formula & symmetry & case & functional & remark & m$_h$* (harmonic average over directions) [m₀] \\
\hline
hexagonal SrHOCl & P6$_3$mc & +0.75% biaxial strain in the (11-20) plane & mBJ & doubtful & 8.751 \\
MgAlInPbO6 & R3 & - & MVS & doubtful & 2.062 \\
orthorhombic Li$_2$MgI$_4$ & Cmmm & - & TM & doubtful & 0.697 \\
monoclinic PbHfSiO$_5$ & C2/c & on the lattice of CaHfSiO5 & MS2 & - & 1.029 \\
C8H6S2 & P21/c & - & rVV10 & - & 3.922 \\
Ta3NbO6 & P-1 & - & DFT-PBEsol & - & 2.568 \\
tetragonal Mg$_2$SnSiN$_4$ & I$\bar{4}$ & - & DFT (LDA) & - & 1.061 \\
orthorhombic K$_2$CdGeSe$_3$S & Cmm2 & - & DFT-r2SCAN & doubtful & 0.866 \\
Hf2ZrGeO8 & P-42m & - & LAK & doubtful & 3.195 \\
C8H9NOTe & P-1 & at 1.5 GPa & r2SCAN+D3(BJ) & doubtful & 2.762 \\
monoclinic SrTiSb$_2$O$_8$ & C2/c & - & DFT-PBEsol & doubtful & 4.726 \\
SnHg3S4 & P-43m & +2% biaxial strain in the (001) plane, other dimensions held & DFT-PBEsol & doubtful: the gap is so narrow that the bands may be inverted & 0.979 \\